According to r²SCAN with HSE06 band edges, interstitial Hf in HfO2 [P42/nmc] (remark: further charges may be stable) has an ε(1+/0) − Ev of 4.68 eV and an Ec − ε(1+/0) of 1.69 eV.

At the hybrid DFT (HSE06) level, N in an interstitial position (Nᵢ) in ferroelectric lithium tantalate [R3c] shows an ε(5+/4+) − Ev of 1.24 eV, an Ec − ε(5+/4+) of 4.17 eV, an ε(4+/3+) − Ev of 1.67 eV, an Ec − ε(4+/3+) of 3.73 eV, an ε(3+/2+) − Ev of 2.36 eV and an Ec − ε(3+/2+) of 3.05 eV.

According to r²SCAN with HSE06 band edges, a cerium atom occupying a palladium lattice site in orthorhombic Nb<sub>2</sub>Pd<sub>3</sub>Se<sub>8</sub> [Pbam] (site 4g at 0.14 0.28 0) (remark: further charges may be stable) has an ε(2+/1+) − Ev of 0.23 eV, an Ec − ε(2+/1+) of 0.78 eV, an ε(1+/0) − Ev of 0.83 eV and an Ec − ε(1+/0) of 0.17 eV.

According to hybrid DFT (HSE06), Te on Mg's site in Sr2MgTeO6 [C2/m] has an ε(4+/2+) − Ev of 1.70 eV and an Ec − ε(4+/2+) of 2.88 eV.

According to hybrid DFT (HSE06), an Y-on-La antisite (Y(La)) in lanthanum yttrium oxide (La₃YO₆) [R-3] has an ε(2+/0) − Ev of 0.57 eV, an Ec − ε(2+/0) of 4.82 eV, an ε(0/1-) − Ev of 5.24 eV and an Ec − ε(0/1-) of 0.15 eV.

According to PBE0, the Li-Ag pair (Liᵢ–Ag(Zn)) in zincite (zinc(II) oxide) has an ε(1+/0) − Ev of 0.96 eV.

At the r²SCAN with HSE06 band edges level, an O monovacancy (V(O)) in barium strontium oxide (Ba₂SrO₃) [Immm] (4j site at (0.5, 0, 0.15)) (remark: further charges may be stable) shows an ε(2+/1+) − Ev of 2.21 eV and an Ec − ε(2+/1+) of 1.33 eV.

According to r²SCAN+rVV10 with HSE06 band edges, a S monovacancy (V(S)) in magnesium cadmium sulfide (MgCd₃S₄) [P-43m] has an ε(2+/0) − Ev of 1.29 eV and an Ec − ε(2+/0) of 1.41 eV.

According to DD-RSH-CAM, N vacancy in C12H12CdCl2N2O2 [P-1] (remark: further charges may be stable) has an ε(1+/0) − Ev of 2.57 eV and an Ec − ε(1+/0) of 2.39 eV.

At the DFT (r2SCAN) level, the vacancy-Mg pair (V(B)–Mg(B)) in boron nitride [F-43m] (remark: Mg_B–v_B(0) can rearrange into a lower defect; Mg_B–v_B can rearrange into a lower defect) shows an ε(0/1-) − Ev of 1.08 eV.

At the hybrid DFT (HSE06) level, Te-site N (N(Te)) in Sb₂Te₂S [R-3m] shows an ε(0/1-) − Ev of 0.00 eV and an Ec − ε(0/1-) of 0.46 eV.

According to r²SCAN+rVV10 with HSE06 band edges, O vacancy in C15H18N2O2S [P-1] (site 2i at 0.37 0.4 0.71) has an ε(1+/0) − Ev of 0.34 eV and an Ec − ε(1+/0) of 3.60 eV.

At the r²SCAN with HSE06 band edges level, Cu vacancy in Cu2ZnSnS4 [Pmn21] shows an ε(0/1-) − Ev of 0.07 eV and an Ec − ε(0/1-) of 1.15 eV.

At the r²SCAN+rVV10 with HSE06 band edges level, H in an interstitial position (Hᵢ) in MgCu₂GeTe₄ [I-42m] shows an ε(1+/1-) − Ev of 0.51 eV and an Ec − ε(1+/1-) of 0.37 eV.

According to r²SCAN with HSE06 band edges, a S monovacancy (V(S)) in Hg₂AgBS₄ [Pmn2₁] (Wyckoff site 4b, x = 0.21, y = 0.68, z = 0.58) (remark: further charges may be stable) has an ε(2+/0) − Ev of 0.71 eV and an Ec − ε(2+/0) of 0.93 eV.

According to hybrid DFT (HSE06), the Zn-B pair (Zn(Ga)–B(Ga)) in wurtzite gallium(III) nitride [P6₃mc] has an ε(0/1-) − Ev of 0.54 eV and an Ec − ε(0/1-) of 2.65 eV.

At the hybrid DFT (HSE06) level, In-site Sn (Sn(In)) in strontium indium phosphide (Sr₃In₂P₄) [Pnnm] (remark: further charges may be stable) shows an ε(1+/0) − Ev of 1.32 eV and an Ec − ε(1+/0) of 0.01 eV.

According to hybrid DFT (HSE06), a native Zr interstitial (Zrᵢ) in strontium zirconium oxide (Sr₆ZrO₈) [Fm-3m] (remark: further charges may be stable) has an ε(0/1-) − Ev of 5.16 eV, an Ec − ε(0/1-) of 0.14 eV, an ε(1-/2-) − Ev of 5.20 eV and an Ec − ε(1-/2-) of 0.10 eV.

According to r²SCAN with HSE06 band edges, Al-site Si (Si(Al)) in indium aluminum nitride (InAlN₂) [Pmc2₁] (remark: further charges may be stable) has an ε(1+/0) − Ev of 2.48 eV and an Ec − ε(1+/0) of 0.03 eV.

According to r²SCAN+rVV10 with HSE06 band edges, Se-site As (As(Se)) in CsTeSe₃ [P2₁/c] (Wyckoff 4e, x = 0.45, y = 0.2, z = 0.58) (remark: further charges may be stable) has an ε(0/1-) − Ev of 0.28 eV and an Ec − ε(0/1-) of 1.02 eV.

According to PBE0, the Y-La pair (Y(Zr)–La(Zr)) in HZO [Pc] (alloy with ordered site occupancy) has an ε(0/2-) − Ev of 1.45 eV.

At the hybrid DFT (HSE06) level, the Y-La pair (Y(Zr)–La(Zr)) in zircon-type ZrSiO₄ (remark: a lower state of La_Zr–Y_Zr(+1) may be missing) shows an ε(1+/0) − Ev of 0.19 eV and an Ec − ε(1+/0) of 6.26 eV.

At the DD-RSH-CAM level, S-site F (F(S)) in Al₂CS [P-4m2] shows an ε(1+/0) − Ev of 1.49 eV and an Ec − ε(1+/0) of 0.04 eV.

According to r²SCAN with HSE06 band edges, interstitial H in ilmenite-type ZnGeO3 [R-3] has an ε(1+/0) − Ev of 4.40 eV and an Ec − ε(1+/0) of 0.02 eV.